Computed values

r2SCAN+SOC + Boltzmann transport with a constant mean free path run on GaNiZr (P-62m, no. 189), r²SCAN geometry (remark: the same calculation in r2SCAN missed its lab check; so anisotropic that a polycrystal's value can lie far from the mean; numerically unsure, as it hardly conducts in one direction) finished: ordinary Hall effect (OHE) coefficient in a weak a-axis magnetic field at 295 K (negative for electrons) = -0.567 ×10⁻¹⁰ m³/C, low-field ordinary Hall coefficient RH at 295 K for B ∥ c = 47.8 ×10⁻¹⁰ m³/C, direction-averaged initial slope dρ_H/dB of the ordinary Hall resistivity at 295 K (negative if electron-like) = 15.6 ×10⁻¹⁰ m³/C
r2SCAN with HSE06 band edges run on Al7N8Sc (Cm, no. 8), Fe_i, atomically ordered alloy (remark: a lower state may be missing; such peaks were too low in GaN) finished: free-to-bound emission peak (radiative hole capture, initial q = 0) = 2.99 eV
rev-vdW-DF2 run on bare Mo(110) surface, ordered monolayer of the thiol C12H23F3S (R-SH → RS* + ½ H2, R = 12,12,12-trifluorododecyl), Γ = 4.09 molecules nm⁻², 2/cell (remark: this kind of calculation missed its lab check; such tilts were far too large) finished: mean chain tilt from the substrate normal = 43 deg
HISS run on oxygen vacancy (V_O) close to the interface between amorphous ZrO2 and amorphous Al2O3, at a depth of 4.2 Å in amorphous Al2O3 from interface 2, 3-fold coordinated by Al (remark: one site in one model; includes a wider rearrangement of the stack; a lower structure may be missing; the same calculation in HSE06 missed its lab check) finished: (+2/0) charge transition level above the a-ZrO2 VBM = 5.10 eV
HSE06-D3(BJ)//r2SCAN+rVV10 run on otherwise clean Si(001)-2×1, reaction Si2H5* → SiH(SiH3)* + H* (decomposition of an adsorbed fragment; the group's H moves to a surface Si atom that is two bonds from its site, and its Si atom bonds to a surface Si atom that is two bonds from its site) at the two atoms of one dimer (Si-Si2H5 and Si-H), 2.36 nm² cell (remark: not checked against measurements; a bare dimer is flat rather than buckled in some state; its electronic state is in doubt; other bonds change too) finished: reaction energy ΔE = -0.52 eV
HISS + transition-state theory with a kT/h prefactor run on oxygen vacancy near the a-SiO2/a-InGaZnO4 interface (model 2), 1.2 Å into the amorphous InGaZnO4 from interface 1, total charge +1, reaction: H in the O vacancy → the vacancy + H on a nearby anion (remark: one path at one site in one model; the products have a lower arrangement; not checked against measurements) finished: log10(k_rev/s⁻¹) with zero-point energy correction at 125 °C = 5.5, log10(k_rev/s⁻¹) with zero-point energy correction at 400 °C = 8.7
r2SCAN on HSE06 geometries run on monoclinic zirconium dioxide, C_O, charge +1, spin 1/2, on the O site with 3 Zr at a mean 2.09 Å, about C1 symmetry, nucleus: O with 4 Zr at 2.16 to 2.29 Å, 2.65 Å from the atom with the most spin (remark: this charge is never the stable one; in a test radical the isotropic part was over 25% off the all-electron value) finished: a_iso(¹⁷O) = -10.9 MHz, ¹⁷O dipolar hyperfine coupling T (A∥ = a_iso + 2T) = -4.50 MHz
PBEsol ΔSCF on r2SCAN geometries run on (010)-oriented monoclinic HfO2 between two (001)-oriented TiN electrodes with O added at an areal density of 3.7 nm⁻², Ti atom (bonded to 5 N at 2.00 to 2.12 Å and 1 O at 2.18 Å; bonded to the added O; 2.1 Å into the electrode from the electrode's outer plane) at O on N's site (4.2 Å into the electrode from the electrode's outer plane) in a stack (remark: atoms' shifts narrowly missed their lab check; one small model of the interface) finished: XPS binding energy of Ti 2p3/2 with respect to the Fermi level, calibrated to a single experimental line = 455.53 eV, Ti 2p BE shift vs. the mean BE inside the defect-free electrode = 0.10 eV, Ti 2p binding energy shift due to initial-state effects, relative to the line averaged over the electrode interior before the defect is introduced = 0.19 eV, ΔEB(Ti 2p), final-state component, with zero at the mean line inside the electrode of the defect-free stack = -0.09 eV
PW6B95-D3(BJ)//ωB97X-D3(BJ) run on gas-phase ligand-exchange reaction MoF6 + SiH(CH3)3 → MoHF5 + SiF(CH3)3 (remark: not checked against measurements; part of the path wasn't followed, so the barrier may be higher) finished: 298 K activation enthalpy for the singlet channel measured from the separated-reactant asymptote = 47.0 kJ/mol
ωB97X-D3(BJ) run on gaseous RuCl(OH)⁺, quartet, cation of: chloro(hydroxo)ruthenium finished: Hirshfeld charge on Ru = 0.94 e, Hirshfeld charge on Cl = 0.03 e, Hirshfeld charge of the hydroxo ligand = 0.04 e, Hirshfeld spin on Ru = 2.48, Hirshfeld spin on Cl = 0.28, Hirshfeld spin population on the hydroxo ligand = 0.25
scalar-relativistic ωB97M-V run on isolated neutral Ti–Ag atom pair, lowest electronic state found, relative to the separated-atom limit (remark: not checked against measurements) finished: two-body interaction energy at 2 Å separation = 1.114 eV, two-body interaction energy at 2.2 Å separation = -0.265 eV, two-body interaction energy at 2.4 Å separation = -0.897 eV
r2SCAN+rVV10 run on bulk HfF4 (C2/c), etch reaction HfF4(s) + HCl(g) → HfF3Cl(g) + HF(g) finished: ΔE_rxn per atom removed (overall reaction) = 2.91 eV
ωB97M-V//ωB97X-D3(BJ) run on electron-impact ion-pair formation from gas-phase CoF(NH2) giving Co(NH2)⁺ and F⁻ (remark: not checked against measurements) finished: thermodynamic energy threshold E_thr at 0 K = 9.30 eV
r2SCAN+SOC run on Hf3Ir5B2 (P4/mbm), r2SCAN structure finished: areal ballistic conductance for transport normal to the (001) plane = 0.913 ×10¹⁵ S/m², areal ballistic conductance for transport normal to the (100) plane = 0.0724 ×10¹⁵ S/m², areal ballistic conductance for transport normal to the (110) plane = 0.0701 ×10¹⁵ S/m², areal ballistic conductance for transport normal to the (101) plane = 0.858 ×10¹⁵ S/m², areal ballistic conductance for transport normal to the (111) plane = 0.812 ×10¹⁵ S/m²
r2SCAN meta-GGA run on amorphous indium zinc oxide with an atomic In:Zn ratio of 1:5, In atom (neighbours O at 2.09, 2.09, 2.10, 2.19 and 2.51 Å; nearest metal Zn at 3.16 Å; 4.92 Å from the defect) at an O vacancy (charge +1; the missing O was bonded to 2 In and 2 Zn; nearest metals In at 2.0 Å, Zn at 2.1 Å, In at 2.5 Å, Zn at 2.6 Å and Zn at 3.4 Å) (remark: not checked against measurements; a learned potential made the glass; it may ionize in a larger cell; this method's Ga and In couplings were 30 to 70% too small in two measured radicals; the isotropic part lacks core polarization; this form is never the stable one in HSE06) finished: isotropic ¹¹⁵In HFCC = 91.5 MHz, ¹¹⁵In A-tensor principal value (smallest by absolute value) = 90.6 MHz, ¹¹⁵In A-tensor principal value (middle by absolute value) = 90.7 MHz, principal hyperfine parameter Aii of ¹¹⁵In (largest in magnitude) = 93.4 MHz
r2SCAN meta-GGA run on amorphous multicomponent oxide with In, Ga and Zn cations in a mole ratio of 4:1:1, O atom (neighbours In at 2.11 Å (which has 5 O), In at 2.15 Å (5 O), In at 2.19 Å (6 O); 2.65 Å from the defect) at an O vacancy holding one H (charge 0; as H on metal; the missing O was bonded to 3 In and 1 Zn; nearest metals In at 1.9 Å, Ga at 1.9 Å, In at 2.5 Å, In at 3.0 Å and Zn at 3.0 Å) (remark: a learned potential made the glass; the structure isn't a minimum in HSE06; it may ionize in a larger cell; this form is never the stable one in HSE06) finished: s-like net spin within the atom's PAW radius = 0.004 electrons, p-electron spin moment of the atom within its PAW sphere = 0.071 electrons
r2SCAN ΔSCF on r2SCAN+rVV10 geometries run on bare RuAl(110), I atom (bonded to 2 Ru of the surface) of reacted SiH2I2 (split into SiH (on Ru), H (on Ru), I (on Ru) and I (on Al and Ru)), coverage 1.00 per nm² (remark: its lab check passed, but had no case like this; other products may be lower) finished: Fermi-referenced I 3d5/2 XPS binding energy calibrated to a single measured peak = 619.59 eV
rev-vdW-DF2//r2SCAN+rVV10 run on iPrOH adsorbed on a free monolayer of MoS2, intact molecule, surface coverage 0.72 nm^-2 (remark: not checked against measurements) finished: E_slab+ads − E_slab − E_ads,free = -0.32 eV
r2SCAN+rVV10 run on short-circuited Ir(110)/Pca2_1-Hf0.5Zr0.5O2(001)/Ir(110) heterostructure, 8 cation planes thick, ordered alloy, fcc Ir strained to fit the film, abrupt single-domain model, polarization counted from cubic fluorite, polarized from bottom to top, with one O vacancy in the outermost layer at the top interface, one per 79 Å², neutral cell, planes counted from the interface that the polarization points away from (remark: not checked against measurements) finished: mean QTAIM charge of the cations in cation plane 7 = 2.66 e, mean QTAIM charge of the cations in cation plane 8 = 2.41 e
rev-vdW-DF2 run on bare α-Al2O3(0001) slab, band of the C-H stretch of CH3 bonded to N (the 2nd highest in wavenumber of 3 such; 2 modes per cell) at the reacting site after the step SiMe3(NMe2) → SiMe3* + NMe2*, simulation cell of 1.4 nm² (remark: the product may have lower forms) finished: mean internuclear distance r of the bonds taking part in the stretch = 1.113 Å
r2SCAN + transition-state theory with r2SCAN vibrations run on Al5Mo (R-3c), 0.2 at.% excess Al (remark: this method missed its lab check on diffusion in compounds; uses lower magnetic states in which it wasn't relaxed; a lower path may exist) finished: local Arrhenius slope −kB ∂ln D/∂(1/T) at 300 °C for net-transport, non-tracer D of Mo within the basal plane = 4.25 eV, log10 D of Mo (D in cm²/s, net transport, not tracer) at 100 °C, perpendicular to the c axis = -60.3, log10 D of Mo (D in cm²/s, net transport, not tracer) at 300 °C, perpendicular to the c axis = -40.2, log10 D of Mo (D in cm²/s, net transport, not tracer) at 400 °C, perpendicular to the c axis = -34.7, in-plane (basal) D0 for net mass transport of Mo, non-tracer = 0.001 cm²/s, basal-plane activation volume ΔV* of the net-transport diffusion coefficient of Mo (not the tracer coefficient) = 1.15 atomic volumes
r2SCAN+rVV10 run on alpha-SnO (P4/nmm), interstitial Fe finished: nearest-neighbour Fe–O distance, charge state +1 = 2.02 Å
HSE06 on r2SCAN geometries run on amorphous multicomponent oxide with In, Ga and Zn cations in a mole ratio of 1:1:4, O atom (bonded to 1 Ga and 3 Zn at 1.91 to 2.07 Å), sample 1, generated by quenching, no defect introduced (remark: such values missed their lab check; a learned potential made the glass) finished: oxygen-17 quadrupolar coupling C_Q = -1.47 MHz
RPBE//rev-vdW-DF2 run on adsorbed SiO on Si-terminated tetragonal WSi2(112) (remark: the same calculation in rev-vdW-DF2 missed its lab check on binding energies) finished: adsorption free energy in the harmonic approximation at 200 °C and 10 Pa = -0.75 eV, adsorption free energy in the harmonic approximation at 300 °C and 10 Pa = -0.51 eV, adsorption free energy in the harmonic approximation at 400 °C and 10 Pa = -0.26 eV
harmonic transition-state theory on RPBE//rev-vdW-DF2 run on the reaction SiH3Br* → SiH2Br* + H* on Si-terminated hexagonal MoSi2(10-11) (remark: the saddle is mainly another motion than the bond's breaking; further bonds break past the saddle; the reactant is unbound in this method, so this means little) finished: lg(k_fwd/s⁻¹) at 200 °C = 8.4, lg(k_fwd/s⁻¹) at 300 °C = 9.0, lg(k_fwd/s⁻¹) at 400 °C = 9.4
r2SCAN+rVV10//rev-vdW-DF2 run on Ru(CO)4 on H/Ru(0001) at an H precoverage of 3.9 atoms/nm², A = 1.02 nm² (remark: the same calculation in rev-vdW-DF2 missed its lab check on clean surfaces; a ligand is bound by another atom than usual; an adsorbed state may be short-lived; it may split as it lands; the search may have missed a lower arrangement of the layer) finished: change in adsorption energy relative to the clean surface (positive = weaker binding) = 0.12 eV
ωB97M-V/SMD//B3LYP-D4 run on Ti(OH)3-OTi(OH)3 cluster model of TiO2 at the first transition state of titanium–oxygen bond scission by H2PO4⁻ in water, 3 further explicit waters, etchant at 1 mol/L, a path on which the metal first binds the new group; at this point: Ti-O forms finished: WBI of the Ti–O bond to the leaving group = 0.88, central Ti atomic charge (IAO) = 1.49 e, intrinsic atomic orbital (IAO) charge of the departing oxygen = -0.77 e, bond order (Wiberg) of the nascent Ti–O bond = 0.07
HSE06 on r2SCAN geometries run on amorphous indium zinc oxide with an atomic In:Zn ratio of 1:3, O atom (bonded to 3 Zn; to 5 Zn without the defect; 2.96 Å from the defect) at interstitial H (charge +1; as a hydroxyl; nearest metals Zn at 2.4 Å, Zn at 2.5 Å, Zn at 2.6 Å, In at 2.7 Å and Zn at 2.8 Å) (remark: such values missed their lab check; a learned potential made the glass; includes a lasting rearrangement of the glass) finished: oxygen-17 quadrupolar coupling C_Q = -4.77 MHz
vdW-DF2 run on Al(OMe)3 adsorbed on bare Cu(111), coverage 1.14 per nm², intact (remark: the same calculation in r2SCAN+rVV10 missed its lab check; counts from the monomer, though the vapour can be largely dimers) finished: E_slab+ads − E_slab − E_ads,free = -0.86 eV
r2SCAN+rVV10 run on one Co atom on a freestanding ML h-BN membrane with a double-vacancy (DV) defect, at the first-order saddle point of the penetration path finished: perpendicular distance from the mid-plane of the sheet = 0.03 Å, electrons lost by Co according to Bader charge analysis = 0.84 e, μ_Co (Hirshfeld) = 2.29 μ_B, N↑ − N↓ = 3 μ_B, shortest Co-N distance = 1.84 Å, shortest Co-B distance = 2.09 Å
r2SCAN meta-GGA run on amorphous InGaZnO4, O atom (bonded to 1 In, 1 Ga and 2 Zn; 3.56 Å from the defect) at an O vacancy holding one H (charge -1; as H on metal; the missing O was bonded to 3 In; nearest metals In at 1.9 Å, In at 2.0 Å, In at 2.2 Å, Zn at 3.0 Å and In at 3.1 Å) (remark: such values missed their lab check; a learned potential made the glass; it may ionize in a larger cell; metals trap two of the electrons, and in HSE06 such forms are almost never as stable as charge +1; the sign means little, as η is near 1) finished: oxygen-17 quadrupolar coupling C_Q = -1.25 MHz, asymmetry parameter of the nuclear quadrupole interaction = 0.93
LAK on r2SCAN geometries run on amorphous multicomponent oxide with In, Ga and Zn cations in a mole ratio of 5:1:6, Zn atom (bonded to 5 O; 2.52 Å from the defect) at interstitial H (charge -1; as a hydroxyl; nearest metals Zn at 2.4 Å, Zn at 2.5 Å, In at 2.6 Å, In at 2.6 Å and In at 3.1 Å) (remark: such values missed their lab check; a learned potential made the glass; it may ionize in a larger cell; metals trap two of the electrons, and in HSE06 such forms are almost never as stable as charge +1; includes a lasting rearrangement of the glass) finished: ⁶⁷Zn NMR quadrupolar coupling parameter C_Q = -14.4 MHz